rhombohedral Ga3Al2PAs4 (space group R3m, #160); GFN1-xTB (tight binding); softest optical mode frequency at q = 0 (negative if unstable) 38.04 cm⁻¹
orthorhombic ScCuOTe (space group Pmm2, #25), under biaxial strain of +3% in the (001) plane, other dimensions fixed; GGA-PBEsol; softest optical mode frequency at q = 0 (negative if unstable) 46.01 cm⁻¹